Calculated properties

r2SCAN+U+rVV10 predicts that Fe(OH)3·H2O (Pc) has a largest atomic moment of 4.00 μB, a magnetisation of 0.00 T and a lead of parallel spins over the best other order of -93 meV per magnetic atom. DFT (r2SCAN) gives NaMnF4 (P21/c) (remark: the magnetic order is undecided) a largest atomic moment of 3.23 μB, a magnetisation of 0.61 T and a lead of parallel spins over the best other order of 0.0 meV per magnetic atom. In the lab, it shows an ordered moment of 3.52 μB (for Mn, neutron diffraction). a learned potential, quasi-harmonic to first order, on a structure that the potential relaxed and DFT didn't predicts that Y₃Pt₅Al₆ intermetallic (No. 71) has a mean linear thermal expansion at 300 K by a learned potential of 9.4 10⁻⁶/K, a mean linear thermal expansion from 300 to 1000 K by a learned potential of 9.9 10⁻⁶/K, a mean Grüneisen parameter at 300 K by a learned potential of 1.77, a thermal pressure coefficient at 300 K by a learned potential of 3.85 MPa/K, a thermal expansion along a at 300 K by a learned potential of 9.1 10⁻⁶/K and a thermal expansion along b at 300 K by a learned potential of 6.4 10⁻⁶/K. r2SCAN+rVV10 predicts that Sr2(SO4)2·H2O (P3121) has a formation energy of -2.18 eV per atom. DFT (PBE) predicts that TaRuP (tantalum ruthenium phosphide) (No. 62) has a density of 12.22 g/cm³, a cohesive energy of 6.91 eV/atom and a states at Fermi level of 0.23 per eV per atom. an optimally tuned hybrid with spin-orbit coupling gives In(TeO3)Cl (P21/c) a computed band gap of 5.00 eV. r2SCAN+D3 gives MgF₂·5H₂O (No. 15) a volume of 8.7 Å³ per atom. DFT (r2SCAN) predicts that V₃Cr₂Al₂C₃ (vanadium chromium aluminum carbide) (No. 166) has a volume of 11.3 Å³ per atom. DFT (r2SCAN) predicts that K₂RuO₃ (potassium ruthenium oxide) (No. 63) has a largest atomic moment of 0.93 μB, a magnetisation of 0.00 T and a lead of parallel spins over the best other order of -18 meV per magnetic atom. DFT (PBE) predicts that orthorhombic perovskite ScAlO₃ has a density of 4.18 g/cm³, an energy above competing phases of 29 meV/atom and a cohesive energy of 6.62 eV/atom. Experimentally, it has a density of 4.28 g/cm³ (perovskite). hybrid DFT (HSE06) predicts that Ra2RuBr6 (Fm-3m) has a computed least direct gap of 2.82 eV. DFT (PBE) predicts that Er₂Be₆O₉ (erbium beryllium oxide) (No. 5) has a volume of 9.5 Å³ per atom. DFT (r2SCAN) gives GdPd₃Te₄ (gadolinium palladium telluride) (No. 223) a net magnetic moment of 0.00 μB per atom. DFT (r2SCAN) predicts that K2CuMnF8 (P4/m) has a volume of 14.2 Å³ per atom. DFT (r2SCAN) gives ordered YGa₀.₅Al₂.₅ (No. 38) a net magnetic moment of 0.00 μB per atom. DFT (r2SCAN) predicts that RbAlO₂ (rubidium aluminum oxide) (No. 227) has a net magnetic moment of 0.00 μB per atom. r2SCAN+rVV10 predicts that H2O2 (P41212) has a formation energy of -0.56 eV per atom. r2SCAN+D4 predicts that CHN₂Cl₂ (No. 2) has a computed band gap of 1.79 eV. DFT (r2SCAN) predicts that MnNiGe (manganese nickel germanide) (No. 216) has a largest atomic moment of 3.54 μB, a magnetisation of 0.91 T, a size of the spin polarisation at Fermi level of 11 % and a lead of parallel spins over the best other order of 116.4 meV per magnetic atom. hybrid DFT (HSE06) predicts that Cu₂Te (copper telluride) (No. 164) has a formation energy of -0.18 eV per atom. Experimentally, Cu2Te (phase not stated) has a formation enthalpy of -10 kcal/mol (298 K). optB86b-vdW predicts that Pt₂Te₃ (platinum telluride) (No. 71) (no spin) has a formation energy of -0.14 eV per atom. DFT (r2SCAN) gives CsPbAlTe₃ (cesium lead aluminum telluride) (No. 63) a volume of 40.0 Å³ per atom. r2SCAN+U gives Rb2InCrCl6 (Fm-3m) a net magnetic moment of 0.00 μB per atom. DFT (PBE) gives Ca2As (Pnma) a formation energy of -0.87 eV per atom. DFT (r2SCAN) gives Mg₂NiMn₃O₈ (magnesium nickel manganese oxide) (No. 2) a net magnetic moment of 0.07 μB per atom. r2SCAN+rVV10 gives CsTlFe₂Se₄ (cesium thallium iron selenide) (No. 8) a volume of 28.5 Å³ per atom. hybrid DFT (HSE06) gives RaCa₂Bi₂ intermetallic (No. 62) a computed least direct gap of 1.26 eV. DFT (PBE) gives ZrOF₂ (No. 123) a formation energy of -3.52 eV per atom. r2SCAN+U predicts that Cr₂Nb₄O₁₃ (chromium niobium oxide) (No. 12) has a volume of 13.1 Å³ per atom. r2SCAN+U gives Cr₃GeO₆ (No. 149) a density of 4.88 g/cm³ and an energy above competing phases of 56 meV/atom. r2SCAN+U predicts that PbNi₂F₆ (lead nickel fluoride) (No. 162) (remark: the magnetic order is undecided) has a net magnetic moment of 0.00 μB per atom. DFT (r2SCAN) predicts that Gd₂Co₂Ru₃Ga₉ intermetallic (No. 139) has a net magnetic moment of 0.00 μB per atom.